Simulation summary

Task: estimate the RPBE//rev-vdW-DF2 result for TiCl2* → TiCl* + Cl* on the Al-terminated Al3Ti(110) surface (remark: this method puts whole depositions too far uphill).
Answer: ΔrE for separately adsorbed species 0.40 eV

Task: estimate the optB88-vdW//rev-vdW-DF2 result for SiH2CH3(ads) → CH3(ads) + SiH2(ads) on TiSi(210) (Si termination, cell axes b < c < a) (remark: not checked against measurements).
Answer: ΔrE for separately adsorbed species 0.63 eV

Task: estimate the optB88-vdW//rev-vdW-DF2 result for the CHNH(a) → HCN(a) + H(a) step on the C49-TiSi2(021) slab terminated by Si (bulk cell with a < c < b) (remark: not checked against measurements).
Answer: ΔrE for separately adsorbed species -0.18 eV

Task: estimate the optB88-vdW//rev-vdW-DF2 result for the elementary step Rh(CH2CHCH2)* → Rh* + CH2CHCH2* over the (111) facet of rhodium with oxygen preadsorbed at 11.9 atoms nm⁻² (supercell area of 1.01 nm²) (remark: this method puts whole depositions too far uphill; the layer rearranges into a higher form than its reference, and a lower one may exist).
Answer: ΔrE for separately adsorbed species 0.75 eV

Q: What does HSE06-D3(BJ)//r²SCAN+rVV10 give for the reaction PH2(tBu) → PH2* + tBu* (PH2(tBu) = (tert-butyl)phosphine) on adsorbate-free Si(100) with p(2×2) dimer buckling (surface cell area 1.18 nm²) (remark: not checked against measurements)?
A: The energy change of reaction from isolated reactants to adsorbed products is -3.07 eV.

Task: estimate the rev-vdW-DF2 result for the reaction MoO2(NH3)* → MoO2* + NH3* on Mo/N-terminated β-Mo2N(001) (remark: this method puts whole depositions too far uphill; the program warned about an electronic state).
Answer: ΔrE for separately adsorbed species -0.14 eV

Task: estimate the rev-vdW-DF2//r²SCAN+rVV10 result for the reaction Hf(NMe2)4 → HfC8H24N4(H)* (in which the surface's O-H bond parts, with what it took from the surface in brackets; Hf(NMe2)4 = tetrakis(dimethylamido)hafnium) at a full inhibitor layer of trimethoxy(propyl)silane (bound by Si(nPr)(OMe)3 + H* → SiC5H13O2* + CH4O; 2.5 per nm²) on amorphous HfO2 with 6.7 OH per nm² (1.19 nm² cell) (remark: not checked against measurements; one patch of a glass that a learned potential made).
Answer: energy change of reaction from isolated reactants to adsorbed products 0.19 eV

Q: What does rev-vdW-DF2//r²SCAN+rVV10 give for the reaction OH* + BuSH → SBu* + H2O (BuSH = butanethiol) on Si0.5Ge0.5(100), with OH on each dimer's Si and H on its Ge, on alternate sides of the row (1.22 nm² cell) (remark: not checked against measurements; one random arrangement of the alloy)?
A: The energy change of reaction from isolated reactants to adsorbed products is -0.48 eV, the reaction energy from the separated reactants to the separated products is -0.04 eV, the reaction energy from the separated reactants to the separated products, with the surface annealed is -0.16 eV and the desorption energy of the gaseous by-product is 0.44 eV.

Q: What does RPBE//rev-vdW-DF2 give for the reaction cyclo[CCCH(O)CHCH]* + O* → cyclo[CCCCH(O)CH]* + OH* on Ru(10-15) (remark: not checked against measurements)?
A: The ΔrE for separately adsorbed species is 0.44 eV.

Task: estimate the optB88-vdW//r²SCAN+rVV10 result for the reaction RuCp2 → C10H9Ru* + H* (by C-H scission; RuCp2 = bis(cyclopentadienyl)ruthenium) on pristine NiAl(110) (surface cell area 0.92 nm²) (remark: not checked against measurements).
Answer: reaction energy before product desorption, relative to the separated reactants, with the surface annealed -0.40 eV

Q: What does r²SCAN on r²SCAN+rVV10 geometries give for the reaction Si-CH3 + H2O → Si-OH + CH4 of one molecule with one Si-CH3 bond in non-crystalline SiC hydrogenated to 42 at.% H (cell formula Si40C44H60) (one representative reaction site, r(Si–C) = 1.88 Å, first shell of attacked Si: 1 H + 3 C, of leaving C: 3 H + 1 Si, at 109°, 111° and 115° from the C–Si bond) (remark: the same calculation in r2SCAN+rVV10 missed its lab check on reaction energies; the glass is a bond-switching model)?
A: The reaction energy E_rxn (w.r.t. the isolated molecule and bare glass, by-product outgassed, negative if downhill) is -1.42 eV.

Task: estimate the optB88-vdW//rev-vdW-DF2 result for the reaction TaH3(Cp)* → TaH2(Cp)* + H* on N-terminated ε-TaN(10-11) (remark: this method puts whole depositions too far uphill).
Answer: ΔrE for separately adsorbed species -0.51 eV

Task: estimate the r²SCAN+rVV10 result for the reaction H* + H* → H2(g) (recombinative desorption) at neighbouring atoms of two dimers in one row (Si-H and Si-H) on H-covered Si(001)-2×1, with one Sn atom in the nearest like top site that isn't bonded to the site (2.36 nm² cell) (remark: not checked against measurements).
Answer: net reaction energy to the desorbed, separated products 2.31 eV, pre-desorption reaction energy (to adsorbed products) 2.27 eV and desorption energy of the gaseous product 0.04 eV

Q: What does RPBE//rev-vdW-DF2 give for the reaction cyclo[CH2CH2CHCHCH]* → CpH* + H* on Cu(111) (remark: not checked against measurements)?
A: The ΔrE for separately adsorbed species is 0.22 eV.

Task: estimate the optB88-vdW//r²SCAN+rVV10 result for the reaction O-H* + MoO2Cl2 → O-MoO2Cl* + HCl at a full inhibitor layer of butanethiol (bound by BuSH + OH* → C4H9S* + H2O; 3.1 per nm²), less one molecule per cell, on a-Ta2O5 (4.7 OH/nm²) (surface cell area 1.27 nm²) (remark: not checked against measurements; one patch of a glass that a learned potential made; the slab has a lower form).
Answer: energy change of reaction from isolated reactants to adsorbed products -0.73 eV

Task: estimate the r²SCAN+rVV10//rev-vdW-DF2 result for the reaction CH3CCHCCH3* → CH3CCHCCH2* + H* on Al-terminated θ-CuAl2(001) precovered with 10.9 O per nm² (1.46 nm² cell) (remark: not checked against measurements; the surface itself rearranges; the layer rearranges into a higher form than its reference, and a lower one may exist; the layer has a lower arrangement that the search missed; may include a further rebuilding of the surface).
Answer: ΔrE for separately adsorbed species -1.23 eV